Calculated properties

orthorhombic Ag5Pt [Cmmm, orthorhombic] | vdW-DF-cx | enthalpy of formation: 0.00 eV/atom